We ran r2SCAN on Zr8C4O3 in C2/m, no. 12 and found that its imaginary part of the interband dielectric function at 3 eV is 7.6 and its imaginary part of the interband dielectric function at 5 eV is 7.5. When Pd2US4 in I4_1/a, no. 88 is calculated with r2SCAN, the in-plane electron effective mass m*_ab is 10 m0 and the electron effective mass along c is 15 m0. When Y2PtSi in P2_1/m, no. 11 is calculated with r2SCAN, the width of the hyperbolic region is 0.00 eV and the average interband ε₂ between 800 and 2500 nm is 28. We ran r²SCAN shifted to the HSE06 gap on Na2BeS2 in Ibam, no. 72 and found that its refractive index n_a at 589 nm is 2.03, its refractive index n along [010] at λ = 589 nm is 2.02 and its refractive index for 589 nm light polarised parallel to the c-axis is 2.08.